Calculated properties

Task: estimate the HSE06 ΔSCF on r2SCAN+rVV10 geometries result for a surface Hf atom (bonded to 4 O and 4 F; 2.7 Å below the adsorbate-free surface's top heavy atom; one of 3 alike) beside intact adsorbed aniline on fluorinated m-HfO2(-111) at a coverage of 18.3 F atoms nm⁻² (adsorption density 0.76 nm⁻²) (remark: its lab check passed, but had no case like this; the surface is metastable, as it has a lower form; a bond of the surface opens; less sure for a transition metal in a compound).
Answer: Hf 4f7/2 BE shift from the substrate signal 0.90 eV